First-principles data

Y₅Al₂O₂ (Imma, #74) by r2SCAN, harmonic => lowest optical phonon at Γ (negative if imaginary) by r2SCAN 33 cm⁻¹, highest phonon at Γ without the LO shift by r2SCAN 485 cm⁻¹, lowest phonon among the waves that double the cell (negative if imaginary) by r2SCAN 17 cm⁻¹, most imaginary phonon (negative, or 0 if there is none) by r2SCAN 0 cm⁻¹, top of the phonon spectrum by r2SCAN 485 cm⁻¹, mean phonon frequency by r2SCAN 202 cm⁻¹
YScSe3 (Pnma) by r2SCAN, harmonic => lowest optical phonon at Γ (negative if imaginary) by r2SCAN 14 cm⁻¹, highest phonon at Γ without the LO shift by r2SCAN 279 cm⁻¹, lowest phonon among the waves that double the cell (negative if imaginary) by r2SCAN 30 cm⁻¹, most imaginary phonon (negative, or 0 if there is none) by r2SCAN 0 cm⁻¹, top of the phonon spectrum by r2SCAN 301 cm⁻¹, mean phonon frequency by r2SCAN 148 cm⁻¹
ordered Ta₀.₅Nb₀.₅C (R-3m, #166) by r2SCAN, harmonic => lowest optical phonon at Γ (negative if imaginary) by r2SCAN 89 cm⁻¹, highest phonon at Γ without the LO shift by r2SCAN 670 cm⁻¹, lowest phonon among the waves that double the cell (negative if imaginary) by r2SCAN 82 cm⁻¹, most imaginary phonon (negative, or 0 if there is none) by r2SCAN 0 cm⁻¹, top of the phonon spectrum by r2SCAN 670 cm⁻¹, mean phonon frequency by r2SCAN 375 cm⁻¹
Tm2C2Te (C2/m) by r2SCAN+rVV10, harmonic => lowest optical phonon at Γ (negative if imaginary) by r2SCAN 87 cm⁻¹, highest phonon at Γ without the LO shift by r2SCAN 1501 cm⁻¹, lowest phonon among the waves that double the cell (negative if imaginary) by r2SCAN 38 cm⁻¹, most imaginary phonon (negative, or 0 if there is none) by r2SCAN 0 cm⁻¹, top of the phonon spectrum by r2SCAN 1501 cm⁻¹, mean phonon frequency by r2SCAN 294 cm⁻¹
ZrCuSiAs-type LaMnAsO by harmonic phonons (r2SCAN, with PBEsol+U's Born charges) => lowest optical phonon at Γ (negative if imaginary) by r2SCAN 62 cm⁻¹, highest phonon at Γ without the LO shift by r2SCAN 427 cm⁻¹, lowest phonon among the waves that double the cell (negative if imaginary) by r2SCAN 38 cm⁻¹, most imaginary phonon (negative, or 0 if there is none) by r2SCAN 0 cm⁻¹, top of the phonon spectrum by r2SCAN 523 cm⁻¹, mean phonon frequency by r2SCAN 206 cm⁻¹
Y₃RuO₇ (C222₁, #20) by harmonic phonons (r2SCAN, with PBEsol+U's Born charges) => lowest optical phonon at Γ (negative if imaginary) by r2SCAN 71 cm⁻¹, highest phonon at Γ without the LO shift by r2SCAN 778 cm⁻¹, lowest phonon among the waves that double the cell (negative if imaginary) by r2SCAN 31 cm⁻¹, most imaginary phonon (negative, or 0 if there is none) by r2SCAN 0 cm⁻¹, top of the phonon spectrum by r2SCAN 778 cm⁻¹, mean phonon frequency by r2SCAN 338 cm⁻¹
SmAg₂Ge₂ (I4/mmm, #139) by r2SCAN, harmonic => lowest optical phonon at Γ (negative if imaginary) by r2SCAN 70 cm⁻¹, highest phonon at Γ without the LO shift by r2SCAN 272 cm⁻¹, lowest phonon among the waves that double the cell (negative if imaginary) by r2SCAN 48 cm⁻¹, most imaginary phonon (negative, or 0 if there is none) by r2SCAN 0 cm⁻¹, top of the phonon spectrum by r2SCAN 272 cm⁻¹, mean phonon frequency by r2SCAN 123 cm⁻¹
Hf₂(CN₂)N₂ (P-3m1, #164) by r2SCAN, harmonic => lowest optical phonon at Γ (negative if imaginary) by r2SCAN 116 cm⁻¹, highest phonon at Γ without the LO shift by r2SCAN 2112 cm⁻¹, lowest phonon among the waves that double the cell (negative if imaginary) by r2SCAN 17 cm⁻¹, most imaginary phonon (negative, or 0 if there is none) by r2SCAN 0 cm⁻¹, top of the phonon spectrum by r2SCAN 2238 cm⁻¹, mean phonon frequency by r2SCAN 494 cm⁻¹